First-principles data

We ran r2SCAN ΔSCF on r2SCAN+rVV10 geometries on an N atom (bonded to 2 C and Ti) of intact adsorbed Ti(NMe2)4 on bare (0001) β-Si3N4 (adsorbed at a surface density of 0.67 × 10¹⁴ per cm²) (remark: its lab check passed, but had no case like this; the surface is metastable, as it has a lower form; at best metastable, as a reacted form is lower; less sure, as electrons probably drifted into a level that the hole pulls down) and found that its N 1s binding energy (referenced to the vacuum level of the adsorbate-free surface, calibrated to one measured line) is 404.90 eV, its N 1s chemical shift referenced to the substrate's own N 1s line is 2.26 eV and its N 1s core-level shift from the substrate line (final-state part only) is -0.21 eV.